Simulation summary

Sb4SSe5 (C2/m) | PET-OMat-S (machine-learned potential) | lowest optical phonon at the zone centre (negative if imaginary): -89.48 cm⁻¹
La2N3 (P-3m1) | r²SCAN+SOC | density of states within about 0.2 eV of the Fermi level: 1.301 states/eV per atom
Sr3HfSnO7 (I4mm) | revTPSS | hole mass (harmonic mean over directions): 1.323 m_e
Cs2YScSe4 (P-3m1), +3.6% isotropic strain within the (11-20) plane | r2SCAN meta-GGA | calculated smallest direct gap: 2.208 eV
La12NiAuIn4 (P-62m) | r2SCAN meta-GGA | density: 6.936 g/cm³ | mean distance to the nearest neighbour: 3.176 Å | lattice constant a: 9.034 Å | lattice constant c: 8.068 Å | mean distance from the Ni site to its 6 nearest neighbours: 2.846 Å
Y2MnZrS6 (R3), parallel spins | r2SCAN meta-GGA | largest spin moment on one atom: 4.308 μB
MgCdTe2 (R3m) | DFT-LDA | volume: 33.3 Å³ per atom
CaPd4O8 (R-3m) | r2SCAN meta-GGA | formation energy: -0.88 eV per atom